{"compound": "ScSeF", "space_group": "P6_3mc, hexagonal", "method": "r2SCAN meta-GGA", "heat of formation [eV atom⁻¹]": -2.83}